When a Zn atom (bonded to 4 O; 2.42 Å from the defect) at an O vacancy holding one H (charge -1; as H on metal; the missing O was bonded to 2 Ga and 1 Zn; nearest metals Zn at 1.7 Å, Ga at 1.9 Å, Zn at 2.5 Å, Zn at 3.0 Å and Ga at 3.1 Å) in amorphous oxide of Ga and Zn in the atomic ratio 1:1 is calculated with r²SCAN (remark: not checked against measurements; a learned potential made the glass; metals trap two of the electrons; includes a lasting rearrangement of the glass; without the cell's charged background, about 0.2 eV higher per unit of positive charge; with the core hole its sign may differ), the initial-state Zn 1s binding-energy shift (relative to its element's mean in the defect-free film) is 0.22 eV and the initial-state Zn 1s binding-energy shift (relative to the same atom without the defect) is -0.21 eV.
When a Zn atom (bonded to 4 O; 3.46 Å from the defect) at interstitial H (charge -1; as a hydroxyl; nearest metals Ga at 2.3 Å, Zn at 2.3 Å, Zn at 2.6 Å, Zn at 2.7 Å and Zn at 2.8 Å) in amorphous 1:3:6 indium-gallium-zinc oxide is calculated with r²SCAN (remark: not checked against measurements; a learned potential made the glass; metals trap two of the electrons, and in HSE06 such forms are almost never as stable as charge +1; without the cell's charged background, about 0.2 eV higher per unit of positive charge; with the core hole its sign may differ), the initial-state Zn 1s binding-energy shift (relative to its element's mean in the defect-free film) is 0.13 eV and the initial-state Zn 1s binding-energy shift (relative to the same atom without the defect) is 0.03 eV.
We ran r²SCAN on a Zn atom (neighbours O at 1.92, 1.96 and 2.31 Å; H at 1.62 Å; nearest metal Zn at 2.92 Å; 1.62 Å from the defect) at an O vacancy holding one H (charge -1; as H on metal; the missing O was bonded to 4 Zn; nearest metals Zn at 1.8 Å, Zn at 1.8 Å, Zn at 2.0 Å, Zn at 2.2 Å and Ga at 3.1 Å) in amorphous oxide of Ga and Zn in the atomic ratio 1:2 (remark: not checked against measurements; a learned potential made the glass; it may ionize in a larger cell; metals trap two of the electrons, and in HSE06 such forms are almost never as stable as charge +1; without the cell's charged background, about 0.2 eV higher per unit of positive charge; with the core hole its sign may differ) and found that its initial-state Zn 1s binding-energy shift (relative to its element's mean in the defect-free film) is 0.82 eV and its initial-state Zn 1s binding-energy shift (relative to the same atom without the defect) is 0.82 eV.
We ran r²SCAN on a Zn atom (bonded to 4 O; 3.19 Å from the defect) at interstitial H (charge -1; as a hydroxyl; nearest metals Ga at 2.5 Å, Ga at 2.8 Å, Ga at 2.8 Å, Ga at 2.8 Å and Zn at 3.2 Å) in amorphous Ga-Zn oxide (Ga:Zn = 5:1) (remark: not checked against measurements; a learned potential made the glass; metals trap two of the electrons; without the cell's charged background, about 0.2 eV higher per unit of positive charge; with the core hole its sign may differ) and found that its initial-state Zn 1s binding-energy shift (relative to its element's mean in the defect-free film) is 0.53 eV and its initial-state Zn 1s binding-energy shift (relative to the same atom without the defect) is 0.18 eV.
When a Zn atom (bonded to 4 O; to 5 O without the defect; 2.03 Å from the defect) at an O vacancy holding one H (charge +1; as H on metal; the missing O was bonded to 4 Zn; nearest metals Zn at 1.9 Å, Zn at 2.0 Å, Zn at 2.0 Å, Zn at 2.4 Å and Zn at 3.1 Å) in amorphous oxide of Ga and Zn in the atomic ratio 1:5 is calculated with r²SCAN (remark: not checked against measurements; a learned potential made the glass; without the cell's charged background, about 0.2 eV higher per unit of positive charge; with the core hole its sign may differ), the initial-state Zn 1s binding-energy shift (relative to its element's mean in the defect-free film) is 0.19 eV and the initial-state Zn 1s binding-energy shift (relative to the same atom without the defect) is 0.38 eV.